Calculated properties

When gaseous Nb(O)Me⁺ (doublet, cation of: methyloxoniobium) is calculated with ωB97X-D3(BJ), the E<sub>ZPE</sub> is 1.009 eV, the min. harmonic vib. freq. is 120 cm^-1 and the maximum harmonic vibrational wavenumber is 3165 cm^-1.
When the Ga<sub>Sc</sub> defect in scandium trialuminide (Al<sub>3</sub>Sc) in Pm-3m, #221 is calculated with r2SCAN, the point-defect relaxation volume from a 216-site supercell calculation is 1.2 Å^3, the shortest defect–Al distance is 2.86 angstrom and the Bader charge of the Ga defect atom is -0.48 e.
We ran rev-vdW-DF2 on the reaction CH3C(CH)CH2* → CH2C(CH)CH2* + H* on Al/Rh-terminated RhAl(110) (remark: not checked against measurements) and found that its reaction energy with each species adsorbed separately is 0.34 eV.
When Ge(100) slab with HF uptake of 3.1 molecules per square nanometre, built from the bare p(2×2) surface with buckled dimers (cell area 1.28 nm²) is calculated with r2SCAN+rVV10, the Bader charge state (average net charge) of newly added F attached to 1 Ge is -0.71 e and the r(F-Ge), average bond length for added F atoms bonded to 1 Ge is 1.752 angstrom.
When the reaction Si-N + H2S → Si-SH + H-N of one molecule with one Si-N bond in hydrogenated amorphous silicon nitride (SiN:H) with 20% H (modelled as Si44N62H26) (at one 1.75 Å bond picked as typical, with the attacked Si bonded to 4 N, and the leaving N to 3 Si at angles of 112° and 124° to the bond) is calculated with r2SCAN+rVV10 (remark: the glass is a bond-switching model), the ZPVE contribution to the reactant-complex energy (w.r.t. the infinitely separated molecule and glass) is 0.15 eV.
We ran CCSD(T)//ωB97X-D3(BJ) on gas-phase dissociative attachment (e + SiH<sub>2</sub>(AsH<sub>3</sub>) → AsH<sub>3</sub> + SiH<sub>2</sub>⁻) (remark: not checked against measurements) and found that its thermochemical threshold at 0 K is -0.34 eV.
When an In atom (bonded to 5 O; 3.79 Å from the defect) at interstitial H (charge -1; as a hydroxyl; nearest metals Zn at 2.4 Å, In at 2.5 Å, In at 2.5 Å, In at 2.6 Å and Ga at 2.9 Å) in reduced-density amorphous InGaZnO<sub>4</sub> (ρ = 5.53 g cm⁻³) is calculated with HSE06 on r2SCAN geometries (remark: such values missed their lab check, which had only other elements; a learned potential made the glass; it may ionize in a larger cell; metals trap two of the electrons, and in HSE06 such forms are almost never as stable as charge +1), the C_Q(¹¹⁵In) is 168 MHz.
When the gas-phase dissociative ionization e⁻ + SiOClBr → SiClBr⁺ + O + 2 e⁻ is calculated with B2GP-PLYP-D3(BJ)//ωB97X-D3(BJ) (remark: not checked against measurements), the thermochemical threshold at 0 K is 14.78 eV.
We ran optB88-vdW//rev-vdW-DF2 on the reaction Ru(acac)2(CO)2* + O* → Ru(acac)(CO)2* + CH3C(O)2CHC(CH3)O* on Ru(0001) (acac: acetylacetonate) (remark: this method puts whole depositions too far uphill) and found that its reaction energy with each species adsorbed separately is -0.37 eV.
When the O<sub>i</sub> defect in quartz (silica) in P3<sub>2</sub>21, #154 (charge -1, spin 1/2, about C1 symmetry, nucleus: Si with 5 O at 1.65 to 1.82 Å, 1.82 Å from the atom with the most spin) is calculated with DD-PBE0 on HSE06 geometries (remark: the isotropic part lacks core polarization), the isotropic hyperfine interaction with the ²⁹Si nucleus is 66.6 MHz and the anisotropic ²⁹Si hyperfine constant b (A∥ = a + 2b) is -2.28 MHz.
When a Ga atom (bonded to 4 O; 3.72 Å from the defect) at interstitial H (charge -1; as H on metal; nearest metals Zn at 1.7 Å, Zn at 1.7 Å, In at 2.5 Å, Ga at 3.0 Å and Zn at 3.2 Å) in amorphous multicomponent oxide with In, Ga and Zn cations in a mole ratio of 2:1:1 is calculated with r2SCAN (remark: such values missed their lab check; a learned potential made the glass; usually not the lowest form at this charge), the ⁷¹Ga quadrupolar coupling constant C_Q is -13.3 MHz and the η<sub>Q</sub> is 0.38.
When the Fe<sub>i</sub> defect in β-silicon nitride in P6<sub>3</sub>/m, #176 (charge +1, spin 3/2, about S6 symmetry, nucleus: Si with 4 N at 1.72 to 1.75 Å, 2.8 Å from the atom with the most spin, mean of 6 alike) is calculated with PBEsol on HSE06 geometries, the net spin within the atom's Voronoi cell is -0.006 electrons.
When gaseous LaCp2(iPr) is calculated with PBE0-D3(BJ), the shortest center-to-ligand La-C distance is 2.474 angstrom, the longest La–C distance from central atom to ligand is 2.843 angstrom, the IAO atomic charge at the La center is 1.05 e and the Bader charge of the central La atom is 1.81 e.
We ran PBEsol ΔSCF on r2SCAN+rVV10 geometries on a C atom (bonded to 3 H and C; one of 4 alike) of intact adsorbed Hf(NEtMe)4 on hydroxylated (-111) face of monoclinic-phase HfO<sub>2</sub> bearing 2.3 terminal and 2.3 bridging OH groups per square nanometer (θ = 0.76 nm⁻²) (remark: its lab check passed, but had no case like this) and found that its C 1s binding energy (referenced to the vacuum level of the adsorbate-free surface, calibrated to one measured line) is 289.62 eV.
We ran r2SCAN on an extra H atom in amorphous Pd78Cu6Si16 (in one cell, at the highest saddle of the easiest endless path, with nearby atoms Pd 1.70, Pd 1.74, Pd 1.75 Å away) (remark: a learned potential made the glass) and found that its H net atomic charge (Bader partitioning) is -0.05 e, its est. partial vol. of H is 4.3 Å^3 and its largest displacement of any host atom (here Pd) is 0.18 angstrom.
We ran r2SCAN on HSE06 geometries on a H<sub>i</sub>-H<sub>i</sub> pair in monoclinic zirconia (charge -1, spin 1/2, about C1 symmetry, nucleus: Zr with 7 O at 2.11 to 2.29 Å and 1 H at 2.40 Å, with the most spin) (remark: hardly checked against measurements for such a metal; this charge is never the stable one; the orbital term is left out, and may be large; the isotropic part lacks core polarization; in a test radical the isotropic part was over 25% off the all-electron value) and found that its Zr-91 spin-dipolar hyperfine constant A<sub>dip</sub> (A∥ = A<sub>iso</sub> + 2A_dip) is -8.19 MHz.
We ran r2SCAN on a Ga atom (bonded to 4 O; 3.48 Å from the defect) at an O vacancy (charge 0; the missing O was bonded to 1 In, 1 Ga and 2 Zn; nearest metals In at 1.5 Å, Zn at 2.2 Å, Zn at 2.3 Å, Ga at 2.7 Å and Zn at 3.5 Å) in amorphous multicomponent oxide with In, Ga and Zn cations in a mole ratio of 1:1:2 (remark: not checked against measurements; a learned potential made the glass; with the core hole its sign may differ) and found that its Ga 1s binding energy shift in the initial-state approximation, relative to the Ga mean in the pristine film is 0.62 eV and its defect-induced initial-state shift in the Ga 1s binding energy of the same atom is 0.04 eV.
We ran RPBE on r2SCAN+rVV10 geometries on one Ir atom on free-standing monolayer 1H-MoSe2 with two neighbouring empty Se columns (remark: not checked against measurements; leaving the opening costs more) and found that its ΔE‡ for passage through the sheet, relative to the landing site is 0.56 eV.
We ran transition-state theory on rev-vdW-DF2//r2SCAN+rVV10 on HfCl4 adsorbed on a full inhibitor layer of (dimethylamino)trimethylsilane (bound by SiMe3(NMe2) + H* → SiC3H9* + C2H7N; 2.7 per nm²), less one molecule per cell, on amorphous Al2O3 with 7.2 OH per nm² (1.11 nm² cell) (remark: not checked against measurements; one patch of a glass that a learned potential made; the slab has a lower form; with estimated vibrations) and found that its k<sub>B</sub> T² d ln k<sub>des</sub>/dT for molecular desorption at 250 °C is 1.57 eV, its log10[k<sub>des</sub>,mol (s⁻¹)] at 150 °C is -0.4, its log10[k<sub>des</sub>,mol (s⁻¹)] at 250 °C is 3.2 and its log10[k<sub>des</sub>,mol (s⁻¹)] at 350 °C is 5.6.
We ran transition-state theory on rev-vdW-DF2//r2SCAN+rVV10 on the etch step (*Ge)(*GeH)(*Si)Si(OH) + H2O(g) → (*Ge)(*GeH)Si(OH)2 + *SiH (H2O breaking the Si-Si back bond) on (OH + H)/Si<sub>0.5</sub>Ge<sub>0.5</sub>(100) (one Si–OH and one Ge–H per dimer, alternate sides of the row) (central Si, starting bonds to O/Si/Ge/Ge = 1.66/2.36/2.40/2.47 Å, dissociation of the 2.36 Å bond, 1.22 nm² per cell) (remark: r2SCAN+rVV10 missed its lab check on barriers; one random arrangement of the alloy) and found that its log10(r/s⁻¹) for barrier crossing per vacant site from the gas at 1 Torr and 25 °C is -15.5, its log10(r/s⁻¹) for barrier crossing per vacant site from the gas at 1 Torr and 250 °C is -8.2, its log10(r/s⁻¹) for barrier crossing per vacant site from the gas at 1 Torr and 600 °C is -4.2, its log10 of the forward rate constant (s⁻¹) at 25 °C, starting from the adsorbed reactant is -14.5, its log10 of the forward rate constant (s⁻¹) at 250 °C, starting from the adsorbed reactant is -3.1 and its log10 of the forward rate constant (s⁻¹) at 600 °C, starting from the adsorbed reactant is 3.0.
We ran PBEsol ΔSCF on r2SCAN+rVV10 geometries on a surface W atom (bonded to 10 W, and to Mo and Cl of the adsorbate; level with the adsorbate-free surface's top heavy atom; one of 2 alike) beside the adsorbed product of the step MoOCl4 → MoOCl3* + Cl* on adsorbate-free W (110) facet (θ = 0.88 nm⁻²) (remark: its lab check passed, but had no case like this; not fully relaxed in its magnetic state; the product may have lower forms) and found that its W 4f7/2 core-level binding energy (CLBE, Fermi-level reference, aligned to one measured peak) is 31.10 eV and its binding energy offset of the tungsten 4f7/2 photoemission peak from the substrate's own peak is -0.29 eV.
We ran r2SCAN+rVV10 on the reaction Si-C + H2 → Si-H + H-C of one molecule with one Si-C bond in bridged organosilica glass (SiCOH) with 25% CH<sub>2</sub> and 75% O bridges (simulated as Si<sub>32</sub>C<sub>16</sub>O<sub>48</sub>H<sub>32</sub>) (attack on Si bonded to 2 O and 2 C, cleaving one typical 1.86 Å bond to C that carries 2 H and 2 Si, at 107°, 110° and 115° to that bond) (remark: the glass is a bond-switching model; other bonds change too) and found that its ZPE correction to the barrier measured from the separated reactants (free gas and empty glass) is 0.14 eV.
We ran r2SCAN with a full core hole on an O atom (neighbours Zn at 1.97 Å (which has 4 O), In at 2.17 Å (6 O), In at 2.17 Å (6 O), In at 2.22 Å (5 O)) in indium zinc oxide (amorphous, 1 In per 1 Zn) (non-defective cell, melt-quench realization 3, spectrum broadened by 1 eV, photon energies calibrated using the experimental ZnO peak) (remark: such values missed their lab check; a learned potential made the glass) and found that its oxygen K-edge XAS onset (0.25 Mb cross-section threshold) is 531.77 eV, its spectral centroid E<sub>c</sub> of the oxygen K-edge absorption in the range 528 to 548 eV is 538.47 eV, its E<sub>peak</sub> (O K-edge XAS, peak 1 of 2) is 533.9 eV and its O K-edge photoabsorption peak location (no. 2 of 2) is 539.0 eV.
We ran rev-vdW-DF2 on the dissociation of adsorbed HCHO into adsorbed HCO and H on Ni/Si-terminated NiSi(010) (b < a < c setting) (remark: this method missed its lab check) and found that its barrier height from the adsorbed reactant to the transition state is 0.88 eV and its transition-state energy referenced to the vapour-phase reactant is -1.50 eV.
When vacancy-assisted cobalt migration in dimolybdenum carbide (Mo<sub>2</sub>C) in Pbcn, #60 (on the Mo site, paired with a V_Mo, axes a < c < b, rich limits from the pure elements or spontaneous vacancy formation, competing phases ignored) is calculated with PBEsol on r2SCAN geometries (remark: the same calculation in r2SCAN missed its lab check; a lower path may be missing; diffusion in real samples may be far faster), the E<sub>a</sub> for diffusion, equilibrium c<sub>v</sub>, Mo-rich is 5.17 eV and the E<sub>a</sub> for diffusion, equilibrium c<sub>v</sub>, C-rich is 4.87 eV.
When a Ga dangling bond back-bonded to three N atoms near the interface of Si<sub>3</sub>N<sub>4</sub> on the polar faces of GaN (0.6 Å into the GaN from interface 1, the Ga face, (0001), of GaN against Si3N4, total charge 0, reaction: Ga• + H2 → Ga-H + H) is calculated with RPBE (remark: one path at one site in one model; the released atom ends up bonded, not free; the H2 is bound to the site; not checked against measurements), the energy of the initial state with respect to the neutral dangling bond plus free H<sub>2</sub> is 1.08 eV, the apparent activation energy relative to the separated neutral dangling bond and gas-phase H<sub>2</sub> is 1.78 eV, the final-state energy, E<sub>FS</sub>, with the bare neutral dangling bond and H<sub>2</sub> in the gas phase as the energy zero is 0.47 eV and the ΔE<sub>rxn</sub> (separated reactants → separated products) is 1.56 eV.
When a single titanium adatom at a close-packed step of Mo(110) is calculated with transition-state theory on RPBE with r2SCAN+rVV10's prefactor (remark: the same calculation in r2SCAN+rVV10 missed its lab check on barriers), the terrace diffusion hop rate per path at 25 °C is 6.8e+06 s⁻¹, the terrace diffusion hop rate per path at 100 °C is 9.3e+07 s⁻¹, the terrace diffusion hop rate per path at 250 °C is 1.8e+09 s⁻¹ and the terrace diffusion hop rate per path at 400 °C is 9.7e+09 s⁻¹.
We ran r2SCAN ΔSCF on an In atom (with a share of the trapped electrons; neighbours O at 2.11, 2.15, 2.27 and 2.45 Å; nearest metal Ga at 2.71 Å; 1.77 Å from the defect) at an O vacancy holding one H (charge -1; as H on metal; the missing O was bonded to 1 In, 1 Ga and 1 Zn; nearest metals Ga at 1.4 Å, In at 1.8 Å, Zn at 2.2 Å, In at 3.2 Å and Zn at 3.3 Å) in amorphous In-Ga-Zn oxide (In:Ga:Zn = 4:2:3) (remark: not checked against measurements; a learned potential made the glass; it may ionize in a larger cell; metals trap two of the electrons, and in HSE06 such forms are almost never as stable as charge +1; without the cell's charged background, about 0.2 eV higher per unit of positive charge) and found that its E<sub>B</sub>(In 3d) − ⟨E<sub>B</sub>(In 3d, defect-free film)⟩ is -0.41 eV.
When F⁻-induced Si–O bond scission in the SiO<sub>2</sub> model cluster Si(OH)<sub>3</sub>-OSiH<sub>3</sub> in water (microsolvated by 2 extra waters, 1 mol/L etchant, associative route) is calculated with ωB97M-V/C-PCM//B3LYP-D4 (remark: this method missed its lab check), the ΔG(separated reactants → reactant complex) at 25 °C is -9.0 kJ/mol, the free energy of the Si–F bond-forming transition state TS1 relative to the isolated reactants at 25 °C is 19.7 kJ/mol, the G(adduct intermediate) − G(separated reactants) at 25 °C is 5.1 kJ/mol, the Gibbs free energy of TS2 (Si–O bond cleavage) relative to the separated reactants at 25 °C is 40.3 kJ/mol and the Gibbs free energy of the product complex relative to the separated reactants at 25 °C is 8.3 kJ/mol.
We ran RPBE//rev-vdW-DF2 on the surface reaction CH<sub>2</sub>CH* → CH<sub>2</sub>C* + H* on the Si-terminated MnP-type RhSi(011) surface (axes b < a < c) and found that its barrier height from the adsorbed reactant to the transition state is 1.45 eV.
When the gas-phase ligand exchange Ti(N(CH3)2)4 + Si2H6 → TiH(N(CH3)2)3 + CH3N(CH3)SiH2SiH3 is calculated with PW6B95-D3(BJ)//ωB97X-D3(BJ) (remark: not checked against measurements), the enthalpy of reaction at 298 K is 54.7 kJ/mol.
When one Ar atom in porous organosilicate glass (SiCOH) with two methyl groups to three Si (modelled as Si27C18O45H54) (at one cell's bottleneck, centred 2.87 Å from the nearest atom of the undisturbed glass, closest contact Ar to H 2.98 Å) is calculated with transition-state theory on r2SCAN+rVV10 (remark: not checked against measurements; the glass is a bond-switching model; may be far too high, as there is hardly a barrier; the top is approximate, as no saddle converged; uncertain by an order of magnitude or more; a real film may be far more permeable), the log₁₀ gas permeability in mol·m/(m²·s·Pa), that cell, dilute limit, 25 °C is -11.3, the log₁₀ gas permeability in mol·m/(m²·s·Pa), that cell, dilute limit, 200 °C is -11.7 and the log₁₀ gas permeability in mol·m/(m²·s·Pa), that cell, dilute limit, 400 °C is -12.0.